Calculated properties

At the PBE level, CeNO4 (space group I41/amd) shows a crystal density of 4.938 g/cm^3, an average nearest-neighbor distance of 1.568 Å, a cell parameter a of 7.004 Å, a c lattice constant of 5.981 Å and an average distance from the Ce site to its 8 nearest neighbors of 2.448 Å.

At the PBEsol level, Sr2HfNbO6 (space group P4/mmm) shows a crystal density of 6.707 g/cm^3, an average nearest-neighbor distance of 2.189 Å, a cell parameter a of 4.063 Å, a c lattice constant of 8.140 Å and an average distance from the Nb site to its 6 nearest neighbors of 2.021 Å.

At the rev-vdW-DF2 level, NbMoSSe3 (space group P3m1) shows a crystal density of 6.186 g/cm^3, an average nearest-neighbor distance of 2.532 Å, a cell parameter a of 3.339 Å, a c lattice constant of 12.73 Å and an average distance from the Mo site to its 6 nearest neighbors of 2.498 Å.

According to PBEsol, Co2NCl (space group P3m1) has a crystal density of 5.619 g/cm^3, an average nearest-neighbor distance of 1.915 Å, a cell parameter a of 3.123 Å and an average distance from the Cl site to its 4 nearest neighbors of 2.317 Å.

According to LDA, GeSn9 (space group R3m) has a crystal density of 5.794 g/cm^3, an average nearest-neighbor distance of 2.747 Å, a cell parameter a of 4.521 Å, a c lattice constant of 55.42 Å and an average distance from the Sn site to its 4 nearest neighbors of 2.778 Å.

According to PBEsol, double perovskite Ba2MgWO6 (space group Fm-3m) (-0.8% biaxial strain in the (001) plane) has a crystal density of 7.379 g/cm^3, an average nearest-neighbor distance of 2.125 Å, a shortest W nearest-neighbour distance of 1.928 Å, a d_max from W to its first coordination shell of 1.937 Å and an out-of-plane strain normal to (001) of 0.680 %.

At the PBE level, NaScBi2As2 (space group Pmm2) shows a crystal density of 6.682 g/cm^3, an average nearest-neighbor distance of 2.910 Å, a cell parameter a of 3.858 Å, a lattice constant b of 4.143 Å, a c lattice constant of 9.885 Å and a mean first-shell distance at the As site of 3.217 Å.

According to PBE, PbSi2N4 (space group I-42d) has a crystal density of 6.285 g/cm^3, an average nearest-neighbor distance of 1.814 Å, a cell parameter a of 6.918 Å, a c lattice constant of 7.054 Å and an average distance from the Pb site to its 4 nearest neighbors of 2.160 Å.

According to PBE, Au4N3Br3 (space group C2) has a crystal density of 8.279 g/cm^3, an average nearest-neighbor distance of 2.179 Å, a cell parameter a of 11.67 Å, a lattice constant b of 5.535 Å, a c lattice constant of 8.233 Å and a conventional-cell β of 126.2 degrees.

According to PBE, strontium titanate (SrTiO3) (space group P4mm) has a crystal density of 4.945 g/cm^3, an average nearest-neighbor distance of 2.081 Å, a cell parameter a of 3.935 Å, a c lattice constant of 3.980 Å and a shortest Ti–X distance (X any atom) of 1.870 Å. Experimentally, SrTiO3 (isometric, Pm-3m) has a density of 5.13 g/cm³ (single crystal).

At the PBE level, SbTaC2 (space group P3m1) shows a crystal density of 7.883 g/cm^3, an average nearest-neighbor distance of 2.150 Å, a cell parameter a of 3.578 Å, a c lattice constant of 12.42 Å and a mean first-shell distance at the Sb site of 2.249 Å.

According to PBEsol, cubic perovskite BaNbO3 (space group Pm-3m) (-1% biaxial strain in the (001) plane) has a crystal density of 6.904 g/cm^3, an average nearest-neighbor distance of 2.193 Å, a shortest Nb nearest-neighbour distance of 2.019 Å, a d_max from Nb to its first coordination shell of 2.052 Å and an out-of-plane strain normal to (001) of 0.601 %.

At the PBEsol level, Na2NbAsO6 (space group R32) shows a crystal density of 3.675 g/cm^3, an average nearest-neighbor distance of 1.845 Å, a cell parameter a of 5.668 Å, a c lattice constant of 15.09 Å and an average distance from the As site to its 3 nearest neighbors of 1.678 Å.

At the PBEsol level, zincblende gallium arsenide shows a crystal density of 5.300 g/cm^3, an average nearest-neighbor distance of 2.451 Å, a cell parameter a of 5.660 Å and an average distance from the As site to its 4 nearest neighbors of 2.451 Å. Measurements on GaAs (F-43m) find a density of 5.318 g/cm³ (298 K) and a = 5.65 Å (zincblende, 298 K).

At the PBEsol level, Ba2ScTaO6 (space group P4/mmm) shows a crystal density of 7.192 g/cm^3, an average nearest-neighbor distance of 2.160 Å, a cell parameter a of 4.081 Å, a c lattice constant of 8.271 Å and an average distance from the Sc site to its 6 nearest neighbors of 2.090 Å.

At the PBEsol level, CrFeP2 (space group P-3m1) shows a crystal density of 5.933 g/cm^3, an average nearest-neighbor distance of 2.261 Å, a cell parameter a of 3.168 Å, a c lattice constant of 5.468 Å and an average distance from the P site to its 6 nearest neighbors of 2.284 Å.